Relaxed structures from a DFT study of Co (P63/mmc); under a constant hydrostatic pressure of 4 GPa, in tension along [0001]

They can include metastable forms, forms that only their symmetry keeps from distorting, and reference structures, such as a clean host or a free molecule. Many lattices were held, and may come from another functional.

The crystal (Co, net moment 3.1 μB), relaxed in PBEsol with its tensile strain held at 1% and its other strains free, under a hydrostatic pressure of 4 GPa:
{"group": "P6_3/mmc", "cell": {"a": 2.44, "c": 3.988}, "sites": [["Co", "2c", "1/3", "2/3", 0.25]]}

The crystal (Co, net moment 3.2 μB), relaxed in PBEsol with its tensile strain held at 2.5% and its other strains free, under a hydrostatic pressure of 4 GPa:
{"group": "P6_3/mmc", "cell": {"a": 2.432, "c": 4.047}, "sites": [["Co", "2c", "1/3", "2/3", 0.25]]}

The crystal (Co, net moment 3.2 μB), relaxed in PBEsol with its tensile strain held at 5% and its other strains free, under a hydrostatic pressure of 4 GPa:
{"group": "P6_3/mmc", "cell": {"a": 2.422, "c": 4.146}, "sites": [["Co", "2c", "1/3", "2/3", 0.25]]}

The crystal (Co, net moment 3.2 μB), relaxed in PBEsol with its tensile strain held at 7.5% and its other strains free, under a hydrostatic pressure of 4 GPa:
{"group": "P6_3/mmc", "cell": {"a": 2.412, "c": 4.245}, "sites": [["Co", "2c", "1/3", "2/3", 0.25]]}

The crystal (Co, net moment 3.3 μB), relaxed in PBEsol with its tensile strain held at 10% and its other strains free, under a hydrostatic pressure of 4 GPa:
{"group": "P6_3/mmc", "cell": {"a": 2.404, "c": 4.343}, "sites": [["Co", "2c", "1/3", "2/3", 0.25]]}

The crystal (Co, net moment 3.3 μB), relaxed in PBEsol with its tensile strain held at 12.5% and its other strains free, under a hydrostatic pressure of 4 GPa:
{"group": "P6_3/mmc", "cell": {"a": 2.396, "c": 4.442}, "sites": [["Co", "2c", "1/3", "2/3", 0.25]]}

The crystal (Co, net moment 3.4 μB), relaxed in PBEsol with its tensile strain held at 15% and its other strains free, under a hydrostatic pressure of 4 GPa:
{"group": "P6_3/mmc", "cell": {"a": 2.391, "c": 4.541}, "sites": [["Co", "2c", "1/3", "2/3", 0.25]]}

The crystal (Co, net moment 3.4 μB), relaxed in PBEsol with its tensile strain held at 17.5% and its other strains free, under a hydrostatic pressure of 4 GPa:
{"group": "P6_3/mmc", "cell": {"a": 2.383, "c": 4.639}, "sites": [["Co", "2c", "1/3", "2/3", 0.25]]}

The crystal (Co, net moment 3.4 μB), relaxed in PBEsol with its tensile strain held at 20% and its other strains free, under a hydrostatic pressure of 4 GPa:
{"group": "P6_3/mmc", "cell": {"a": 2.377, "c": 4.738}, "sites": [["Co", "2c", "1/3", "2/3", 0.25]]}

The crystal (Co, net moment 3.4 μB), relaxed in PBEsol with its tensile strain held at 22.5% and its other strains free, under a hydrostatic pressure of 4 GPa:
{"group": "P6_3/mmc", "cell": {"a": 2.37, "c": 4.837}, "sites": [["Co", "2c", "1/3", "2/3", 0.25]]}

The crystal (Co, net moment 3.5 μB), relaxed in PBEsol with its tensile strain held at 25% and its other strains free, under a hydrostatic pressure of 4 GPa:
{"group": "P6_3/mmc", "cell": {"a": 2.367, "c": 4.935}, "sites": [["Co", "2c", "1/3", "2/3", 0.25]]}

The crystal (Co, net moment 3.5 μB), relaxed in PBEsol with its tensile strain held at 30% and its other strains free, under a hydrostatic pressure of 4 GPa:
{"group": "P6_3/mmc", "cell": {"a": 2.358, "c": 5.133}, "sites": [["Co", "2c", "1/3", "2/3", 0.25]]}

The crystal (Co, net moment 3.5 μB), relaxed in PBEsol with its tensile strain held at 32.5% and its other strains free, under a hydrostatic pressure of 4 GPa:
{"group": "P6_3/mmc", "cell": {"a": 2.353, "c": 5.232}, "sites": [["Co", "2c", "1/3", "2/3", 0.25]]}

The crystal (Co, net moment 3.5 μB), relaxed in PBEsol with its tensile strain held at 35% and its other strains free, under a hydrostatic pressure of 4 GPa:
{"group": "P6_3/mmc", "cell": {"a": 2.351, "c": 5.33}, "sites": [["Co", "2c", "1/3", "2/3", 0.25]]}

The crystal (Co, net moment 3.5 μB), relaxed in PBEsol with its tensile strain held at 27.5% and its other strains free, under a hydrostatic pressure of 4 GPa:
{"group": "P6_3/mmc", "cell": {"a": 2.361, "c": 5.034}, "sites": [["Co", "2c", "1/3", "2/3", 0.25]]}

The crystal (Co, net moment 3.5 μB), relaxed in r2SCAN with its tensile strain held at 1% and its other strains free, under a hydrostatic pressure of 4 GPa:
{"group": "P6_3/mmc", "cell": {"a": 2.451, "c": 4.03}, "sites": [["Co", "2c", "1/3", "2/3", 0.25]]}

The crystal (Co, net moment 3.5 μB), relaxed in r2SCAN with its tensile strain held at 2.5% and its other strains free, under a hydrostatic pressure of 4 GPa:
{"group": "P6_3/mmc", "cell": {"a": 2.443, "c": 4.09}, "sites": [["Co", "2c", "1/3", "2/3", 0.25]]}

The crystal (Co, net moment 3.6 μB), relaxed in r2SCAN with its tensile strain held at 5% and its other strains free, under a hydrostatic pressure of 4 GPa:
{"group": "P6_3/mmc", "cell": {"a": 2.432, "c": 4.19}, "sites": [["Co", "2c", "1/3", "2/3", 0.25]]}

The crystal (Co, net moment 3.6 μB), relaxed in r2SCAN with its tensile strain held at 7.5% and its other strains free, under a hydrostatic pressure of 4 GPa:
{"group": "P6_3/mmc", "cell": {"a": 2.423, "c": 4.289}, "sites": [["Co", "2c", "1/3", "2/3", 0.25]]}

The crystal (Co, net moment 3.7 μB), relaxed in r2SCAN with its tensile strain held at 10% and its other strains free, under a hydrostatic pressure of 4 GPa:
{"group": "P6_3/mmc", "cell": {"a": 2.416, "c": 4.389}, "sites": [["Co", "2c", "1/3", "2/3", 0.25]]}

The crystal (Co, net moment 3.7 μB), relaxed in r2SCAN with its tensile strain held at 12.5% and its other strains free, under a hydrostatic pressure of 4 GPa:
{"group": "P6_3/mmc", "cell": {"a": 2.409, "c": 4.489}, "sites": [["Co", "2c", "1/3", "2/3", 0.25]]}

The crystal (Co, net moment 3.8 μB), relaxed in r2SCAN with its tensile strain held at 15% and its other strains free, under a hydrostatic pressure of 4 GPa:
{"group": "P6_3/mmc", "cell": {"a": 2.404, "c": 4.589}, "sites": [["Co", "2c", "1/3", "2/3", 0.25]]}

The crystal (Co, net moment 3.8 μB), relaxed in r2SCAN with its tensile strain held at 17.5% and its other strains free, under a hydrostatic pressure of 4 GPa:
{"group": "P6_3/mmc", "cell": {"a": 2.399, "c": 4.688}, "sites": [["Co", "2c", "1/3", "2/3", 0.25]]}

The crystal (Co, net moment 3.8 μB), relaxed in r2SCAN with its tensile strain held at 20% and its other strains free, under a hydrostatic pressure of 4 GPa:
{"group": "P6_3/mmc", "cell": {"a": 2.395, "c": 4.788}, "sites": [["Co", "2c", "1/3", "2/3", 0.25]]}

The crystal (Co, net moment 3.8 μB), relaxed in r2SCAN with its tensile strain held at 22.5% and its other strains free, under a hydrostatic pressure of 4 GPa:
{"group": "P6_3/mmc", "cell": {"a": 2.391, "c": 4.888}, "sites": [["Co", "2c", "1/3", "2/3", 0.25]]}

The crystal (Co, net moment 3.9 μB), relaxed in r2SCAN with its tensile strain held at 25% and its other strains free, under a hydrostatic pressure of 4 GPa:
{"group": "P6_3/mmc", "cell": {"a": 2.387, "c": 4.988}, "sites": [["Co", "2c", "1/3", "2/3", 0.25]]}

The crystal (Co, net moment 3.9 μB), relaxed in r2SCAN with its tensile strain held at 27.5% and its other strains free, under a hydrostatic pressure of 4 GPa:
{"group": "P6_3/mmc", "cell": {"a": 2.384, "c": 5.087}, "sites": [["Co", "2c", "1/3", "2/3", 0.25]]}

The crystal (Co, net moment 3.9 μB), relaxed in r2SCAN with its tensile strain held at 30% and its other strains free, under a hydrostatic pressure of 4 GPa:
{"group": "P6_3/mmc", "cell": {"a": 2.381, "c": 5.187}, "sites": [["Co", "2c", "1/3", "2/3", 0.25]]}

The crystal (Co, net moment 3.9 μB), relaxed in r2SCAN with its tensile strain held at 35% and its other strains free, under a hydrostatic pressure of 4 GPa:
{"group": "P6_3/mmc", "cell": {"a": 2.377, "c": 5.387}, "sites": [["Co", "2c", "1/3", "2/3", 0.25]]}

The crystal (Co, net moment 3.9 μB), relaxed in r2SCAN with its tensile strain held at 37.5% and its other strains free, under a hydrostatic pressure of 4 GPa:
{"group": "P6_3/mmc", "cell": {"a": 2.375, "c": 5.486}, "sites": [["Co", "2c", "1/3", "2/3", 0.25]]}

The crystal (Co, net moment 3.9 μB), relaxed in r2SCAN with its tensile strain held at 40% and its other strains free, under a hydrostatic pressure of 4 GPa:
{"group": "P6_3/mmc", "cell": {"a": 2.372, "c": 5.586}, "sites": [["Co", "2c", "1/3", "2/3", 0.25]]}

The crystal (Co, net moment 3.9 μB), relaxed in r2SCAN with its tensile strain held at 32.5% and its other strains free, under a hydrostatic pressure of 4 GPa:
{"group": "P6_3/mmc", "cell": {"a": 2.379, "c": 5.287}, "sites": [["Co", "2c", "1/3", "2/3", 0.25]]}

The crystal (Co, net moment 3.3 μB), relaxed in RPBE with its tensile strain held at 1% and its other strains free, under a hydrostatic pressure of 4 GPa:
{"group": "P6_3/mmc", "cell": {"a": 2.495, "c": 4.084}, "sites": [["Co", "2c", "1/3", "2/3", 0.25]]}

The crystal (Co, net moment 3.3 μB), relaxed in RPBE with its tensile strain held at 2.5% and its other strains free, under a hydrostatic pressure of 4 GPa:
{"group": "P6_3/mmc", "cell": {"a": 2.488, "c": 4.144}, "sites": [["Co", "2c", "1/3", "2/3", 0.25]]}

The crystal (Co, net moment 3.3 μB), relaxed in RPBE with its tensile strain held at 5% and its other strains free, under a hydrostatic pressure of 4 GPa:
{"group": "P6_3/mmc", "cell": {"a": 2.477, "c": 4.246}, "sites": [["Co", "2c", "1/3", "2/3", 0.25]]}

The crystal (Co, net moment 3.4 μB), relaxed in RPBE with its tensile strain held at 7.5% and its other strains free, under a hydrostatic pressure of 4 GPa:
{"group": "P6_3/mmc", "cell": {"a": 2.467, "c": 4.347}, "sites": [["Co", "2c", "1/3", "2/3", 0.25]]}

The crystal (Co, net moment 3.4 μB), relaxed in RPBE with its tensile strain held at 10% and its other strains free, under a hydrostatic pressure of 4 GPa:
{"group": "P6_3/mmc", "cell": {"a": 2.46, "c": 4.448}, "sites": [["Co", "2c", "1/3", "2/3", 0.25]]}

The crystal (Co, net moment 3.4 μB), relaxed in RPBE with its tensile strain held at 12.5% and its other strains free, under a hydrostatic pressure of 4 GPa:
{"group": "P6_3/mmc", "cell": {"a": 2.453, "c": 4.549}, "sites": [["Co", "2c", "1/3", "2/3", 0.25]]}

The crystal (Co, net moment 3.5 μB), relaxed in RPBE with its tensile strain held at 15% and its other strains free, under a hydrostatic pressure of 4 GPa:
{"group": "P6_3/mmc", "cell": {"a": 2.446, "c": 4.65}, "sites": [["Co", "2c", "1/3", "2/3", 0.25]]}

The crystal (Co, net moment 3.5 μB), relaxed in RPBE with its tensile strain held at 17.5% and its other strains free, under a hydrostatic pressure of 4 GPa:
{"group": "P6_3/mmc", "cell": {"a": 2.44, "c": 4.751}, "sites": [["Co", "2c", "1/3", "2/3", 0.25]]}

The crystal (Co, net moment 3.5 μB), relaxed in RPBE with its tensile strain held at 20% and its other strains free, under a hydrostatic pressure of 4 GPa:
{"group": "P6_3/mmc", "cell": {"a": 2.434, "c": 4.852}, "sites": [["Co", "2c", "1/3", "2/3", 0.25]]}

The crystal (Co, net moment 3.6 μB), relaxed in RPBE with its tensile strain held at 22.5% and its other strains free, under a hydrostatic pressure of 4 GPa:
{"group": "P6_3/mmc", "cell": {"a": 2.429, "c": 4.953}, "sites": [["Co", "2c", "1/3", "2/3", 0.25]]}

The crystal (Co, net moment 3.6 μB), relaxed in RPBE with its tensile strain held at 25% and its other strains free, under a hydrostatic pressure of 4 GPa:
{"group": "P6_3/mmc", "cell": {"a": 2.423, "c": 5.054}, "sites": [["Co", "2c", "1/3", "2/3", 0.25]]}

The crystal (Co, net moment 3.6 μB), relaxed in RPBE with its tensile strain held at 30% and its other strains free, under a hydrostatic pressure of 4 GPa:
{"group": "P6_3/mmc", "cell": {"a": 2.415, "c": 5.256}, "sites": [["Co", "2c", "1/3", "2/3", 0.25]]}

The crystal (Co, net moment 3.6 μB), relaxed in RPBE with its tensile strain held at 32.5% and its other strains free, under a hydrostatic pressure of 4 GPa:
{"group": "P6_3/mmc", "cell": {"a": 2.411, "c": 5.357}, "sites": [["Co", "2c", "1/3", "2/3", 0.25]]}

The crystal (Co, net moment 3.6 μB), relaxed in RPBE with its tensile strain held at 35% and its other strains free, under a hydrostatic pressure of 4 GPa:
{"group": "P6_3/mmc", "cell": {"a": 2.409, "c": 5.459}, "sites": [["Co", "2c", "1/3", "2/3", 0.25]]}

The crystal (Co, net moment 3.6 μB), relaxed in RPBE with its tensile strain held at 37.5% and its other strains free, under a hydrostatic pressure of 4 GPa:
{"group": "P6_3/mmc", "cell": {"a": 2.406, "c": 5.56}, "sites": [["Co", "2c", "1/3", "2/3", 0.25]]}

The crystal (Co, net moment 3.6 μB), relaxed in RPBE with its tensile strain held at 27.5% and its other strains free, under a hydrostatic pressure of 4 GPa:
{"group": "P6_3/mmc", "cell": {"a": 2.419, "c": 5.155}, "sites": [["Co", "2c", "1/3", "2/3", 0.25]]}
